We ran r2SCAN on cubic tantalum cobalt aluminum carbide Ta3CoAl2C in Fd-3m and found that its total magnetic moment per atom is 0.00 μB/atom. When Lu(SeO3)Cl in Pnma is calculated with r2SCAN, the total magnetic moment per atom is 0.00 μB/atom. When tetragonal nickel zinc carbide Ni6Zn2C in P4/mmm is calculated with r2SCAN (remark: the magnetic order is undecided), the total magnetic moment per atom is 0.00 μB/atom. When monoclinic AsSeS in C2/m is calculated with vdW-DF-cx, the total magnetic moment per atom is 0.00 μB/atom. When Y8As4S3 in C2/m is calculated with r2SCAN, the total magnetic moment per atom is 0.00 μB/atom. We ran r2SCAN+rVV10 on tetragonal TlS in I4/mcm and found that its total magnetic moment per atom is 0.00 μB/atom. When orthorhombic NiGeSb in Pbca is calculated with r2SCAN+rVV10, the total magnetic moment per atom is 0.00 μB/atom. When CaMg5P4 in P-3m1 is calculated with r2SCAN, the total magnetic moment per atom is 0.00 μB/atom. When tetragonal SnGe2O6 in P42/mnm is calculated with r2SCAN+rVV10, the total magnetic moment per atom is 0.00 μB/atom. We ran r2SCAN+rVV10 on double perovskite Sr2LaBiO6 and found that its total magnetic moment per atom is 0.00 μB/atom. When rhombohedral magnesium zinc selenide Mg4ZnSe5 in R3m is calculated with r2SCAN, the total magnetic moment per atom is 0.00 μB/atom. When Ho3OsO7 in C2221 is calculated with r2SCAN (remark: 4f moments left out), the total magnetic moment per atom is 0.00 μB/atom. When SrCaFeO3Cl in P4/nmm is calculated with r2SCAN, the total magnetic moment per atom is 0.00 μB/atom. When Ag3GeTe4 in I-42m is calculated with r2SCAN+rVV10, the total magnetic moment per atom is 0.00 μB/atom. When hexagonal TmCo3Be2 intermetallic in P6/mmm is calculated with r2SCAN (remark: 4f moments left out), the total magnetic moment per atom is 0.59 μB/atom. We ran HSE06+D3 on orthorhombic lithium platinum oxide Li2PtO2 in Immm and found that its total magnetic moment per atom is 0.00 μB/atom. We ran r2SCAN on hexagonal HfNiAu intermetallic in P-6m2 and found that its total magnetic moment per atom is 0.00 μB/atom. We ran r2SCAN on tetragonal Mn7Pt9 intermetallic in I4/mmm and found that its total magnetic moment per atom is 0.26 μB/atom. When HgCd2Zn2Se5 in I-4m2 is calculated with r2SCAN, the total magnetic moment per atom is 0.00 μB/atom. We ran r2SCAN on tetragonal Sc4Pt3Al16 intermetallic in P4/mmm and found that its total magnetic moment per atom is 0.00 μB/atom. We ran r2SCAN+rVV10 on tetragonal BaAlGeF in P4/nmm and found that its total magnetic moment per atom is 0.00 μB/atom. We ran r2SCAN on orthorhombic rubidium palladium sulfide RbPd4S2 in Cmmm (remark: the magnetic order is undecided) and found that its total magnetic moment per atom is 0.04 μB/atom. We ran r2SCAN+rVV10 on LiTb2Bi4 in P-4m2 (remark: 4f moments left out) and found that its total magnetic moment per atom is 0.00 μB/atom. We ran r2SCAN on rhombohedral barium bismuth iridium oxide Ba2BiIrO6 in R-3 (remark: the magnetic order is undecided) and found that its total magnetic moment per atom is 0.20 μB/atom.